Compound & System & Theory & Remark & Result \\
\hline
amorphous Si3N4 & reaction Si-N + HF → Si-F + H-N of one molecule with one Si-N bond, at one 1.66 Å bond picked for a low product, with the attacked Si bonded to 4 N, and the leaving N to 2 Si at an angle of 113° to the bond & rev-vdW-DF2 on r2SCAN+rVV10 geometries & the same calculation in r2SCAN+rVV10 missed its lab check on reaction energies; a learned potential made the glass; the molecule splits at another bond first; the attacked bond doesn't fully break & ΔE$_{r}$ with respect to the isolated gas molecule and the empty glass host (exothermic if < 0) -1.76 eV \\
gaseous AlMe(tBu) & name: (tert-butyl)(methyl)aluminium & ωB97X-D3(BJ) & - & min. Al-C distance (centre to ligand) 1.973 Å; maximum Al–C distance (central atom to ligand) 2.007 Å; C-Al-C bond angle 116 ° \\